First-principles data

compound; space group; theory; density [g/cm³]; cohesive energy [eV/atom]
CeAlBO5; No. 14; r2SCAN; 4.73; 6.68